Simulation summary

## AcHg2O [P4/nmm], (102) face
DFT-r2SCAN results
work function: 3.15 eV